At the r2SCAN level, CuMg5O6 [C2/m, no. 12] shows a ⟨q_Bader⟩(Cu) of 1.13 e, a ⟨q_Bader⟩(Mg) of 1.75 e and a ⟨q_Bader⟩(O) of -1.64 e.